First-principles data

a vacant O site with SH introduced, near the interface of amorphous HfO2 on amorphous In2O3 (within non-crystalline In2O3, 0.6 Å from interface no. 1) was studied in TASK (remark: one site in one model; one charge is only metastable; the glass itself may hold the carrier; the passivant doesn't stay bonded at the defect; includes a wider rearrangement of the stack; the same calculation in HSE06 missed its lab check), where its transition level above valence band of amorphous In2O3 (+3/+2) equals 2.42 eV.